| compound | system | theory | substitution energy E_sub [eV] |
|---|---|---|---|
| silicon-III | substitutional gallium (GaSi), substituted fraction x = 1/64 | r2SCAN+rVV10 | 0.36 |